Simulation summary

a free-standing (111) film of 5 cation layers cut from monoclinic (P21/c) Hf0.5Zr0.5O2, Hf and Zr in alternate planes, with 1 HF taken up on each face per 49 Å² cell by one-shot HSE06 on r2SCAN+rVV10 orbitals and geometries (remark: not checked against measurements; sensitive to the arrangement of H) => change in ionization potential relative to the bare film (from the bulk VBM, averaged over both surfaces) 0.41 eV
Ca-Hf co-doped wurtzite AlN with 16.7% Ca and 16.7% Hf on the cation sites, (0001) film, -1% epitaxial strain, one Al₃₂Ca₈Hf₈N₄₈ SQS supercell, single-domain state by DFT-LDA (remark: not checked against measurements) => second-order elastic constant C11 277 GPa, second-order elastic constant C12 142 GPa, second-order elastic constant C13 126 GPa, second-order elastic constant C33 233 GPa, second-order elastic constant C44 74 GPa